{"formula": "tetragonal Al2GeS", "sg": "I-42d", "case": "under an applied pressure of 2 GPa", "xc": "TASK", "directional harmonic mean hole mass ⟨1/mh*⟩⁻¹ [m_0]": 0.558, "median energy of optical excitations [eV]": 5.281}